Calculated properties

1. tetragonal Ag2NiGeS4 (I-4): AM05 DOS within ~0.2 eV of EF 0.595 states/eV per atom, spin polarisation near the Fermi level -47.85 %, largest on-site spin moment 0.989 μ_B
2. rhombohedral CdGa4Bi4O (R3m): HISS DOS within ~0.2 eV of EF 0.035 states/eV per atom
3. orthorhombic ZrTa3C4 (Cmmm): r2SCAN meta-GGA DOS within ~0.2 eV of EF 0.283 states/eV per atom
4. Ta3Ni (Pm-3n): r2SCAN meta-GGA DOS within ~0.2 eV of EF 0.925 states/eV per atom
5. tetragonal Ag2Ir5 (I4/mmm): vdW-DF2 DOS within ~0.2 eV of EF 0.828 states/eV per atom
6. monoclinic MgPt2Si2 (C2/m): r2SCAN meta-GGA DOS within ~0.2 eV of EF 0.259 states/eV per atom
7. La2ScAg (P4mm): DFT (PBEsol) DOS within ~0.2 eV of EF 1.409 states/eV per atom, mean carrier speed at the Fermi energy 2.623 10⁵ m/s, VRH shear modulus G 21.67 GPa, VRH-averaged elastic modulus E 54.38 GPa, elastic tensor component C11 65.05 GPa, elastic tensor component C12 25.18 GPa
8. cubic VO2 (Fm-3m): DFT (PBEsol) DOS within ~0.2 eV of EF 0.660 states/eV per atom, mean carrier speed at the Fermi energy 1.471 10⁵ m/s, spin polarisation near the Fermi level 100 %, largest on-site spin moment 1.112 μ_B